First-principles data

Task: estimate the DFT-r2SCAN result for an In atom (neighbours O at 2.06, 2.12, 2.16, 2.18 and 2.29 Å; nearest metal In at 3.07 Å; 2.04 Å from the defect) with the most spin in its sphere at an O vacancy (charge +1; the missing O was bonded to 3 In and 1 Zn; nearest metals In at 2.0 Å, Zn at 2.1 Å, In at 2.3 Å, In at 2.3 Å and In at 3.7 Å) in In-Ga-Zn oxide (amorphous, 2:1:1 metal atomic ratio) (remark: a learned potential made the glass; it may ionize in a larger cell; this form is never the stable one in HSE06).
Answer: s-projected atomic spin population (PAW sphere) 0.042 electrons, l = 1 projected spin population in the atom's PAW augmentation sphere 0.029 electrons and local d spin magnetization in the PAW sphere 0.008 electrons